Formula; Symmetry; Method; Crystal density [g/cm3]; ΔE vs. competing phases [meV atom⁻¹]; Cohesive energy per atom [eV per atom]; N(EF) [per eV per atom]
rhombohedral SnSiF; R-3m, #166; r2SCAN+rVV10; 3.83; 417; 4.06; 0.22